Formula & Space group & Method & Result \\
\hline
MnNi$_{2}$Ta & No. 123 & DFT-r2SCAN & shear modulus G 103 GPa; Young's modulus 263 GPa; Poisson's ratio σ 0.28; density 11.7 g/cc; hydrostatic bulk modulus 201 GPa; universal elastic anisotropy index 0.98 \\
rock-salt LuSe & No. 225 & DFT-r2SCAN & Lu 5d PDOS per atom integrated over occupied states 2.3; Lu 4f PDOS per atom integrated over occupied states 14; occupied Lu 4f band centre relative to E$_{F}$ -6.52 eV; Se 4p PDOS per atom integrated over occupied states 4.5; occupied Se 4p band centre relative to E$_{F}$ -5.81 eV \\